Crystal; Space group; System; expt.; Method; Result
RbAuTi₂Nb₂O₁₀; P2₁/m; -; -; r²SCAN; "G 30 GPa; modulus of elasticity in tension 79 GPa"
trisodium arsenide; Cmcm; -; Na3As (P63/mmc): formation enthalpy -205.02 kJ/mol (single crystal, 298.15 K); r2SCAN+rVV10; ΔH_f -0.4 eV per atom
ThSnSe3; Cmcm; neutral Se vacancy, Se-rich; -; r2SCAN+rVV10; formation energy E_f 2.5 eV
GdAg₈Hg₁₆Ga₇S₃₂; P4̄2m; -; -; HSEsol; computed VBM–CBM gap 1.2 eV